We ran r²SCAN on tetragonal PtMn2Ni2 intermetallic (space group P4/n) (2 + 2 superlattice) and found that its computed band gap is 0.0 eV. We ran r²SCAN on tetragonal CoNi intermetallic (space group P4/nmm) and found that its net moment is 1.3 μB per atom. As measured, Co0.5Ni0.5 (alloy, Fm-3m) has a saturation moment per atom of 1.14 μB. When Sr3MgSe2S2 (space group P4mm) (2 + 2 superlattice) is calculated with r²SCAN, the energy of formation is -2.1 eV per atom. We ran HSE06 on tetragonal ordered Mg0.5Cd0.5Y3Al2 (space group P4/mmm) (2 + 2 superlattice) and found that its energy of formation is -0.4 eV per atom.